Calculated properties

Formula; Symmetry; Theory; Result
Cu2MnSn; Fm-3m; r2SCAN meta-GGA; "sizes of spin moments (with spin-orbit coupling, Mn) 3.97 μB; net spin moment (with spin-orbit coupling) 4.11 μB per formula unit"
SnV₃O₈; #1; r2SCAN+U; "sizes of spin moments (with spin-orbit coupling, V) 0.82 μB; net spin moment (with spin-orbit coupling) 3.00 μB per formula unit"